Computed values

TiO2-terminated tetragonal SrTiO3(001), initially bare, with 5.0 O per nm² each replaced by 2 Cl, removal of one surface atom as TiCl4(g), in-plane supercell area: 1.21 nm2 by HSE06//r²SCAN+rVV10 (remark: not checked against measurements; a rebuilt layer, which a real surface needn't reach; an upper bound) => lowest-energy removal cost among the sites examined, any ligands taken off the surface 1.87 eV